{"compound": "tetragonal rutile SnO2", "system": "Co substituting for Sn, charge -1, spin 2, about D2h symmetry, nucleus: Sn with 6 O at 2.05 to 2.09 Å, 3.68 Å from the atom with the most spin, mean of 4 alike", "method": "hybrid DFT (HSE06)", "remark": "the isotropic part lacks core polarization", "smallest-magnitude principal value of the ¹¹⁹Sn hyperfine tensor [MHz]": -1.32, "A(¹¹⁹Sn) principal value (middle in magnitude) [MHz]": -1.66, "largest-magnitude principal value of the ¹¹⁹Sn hyperfine tensor [MHz]": -6.04}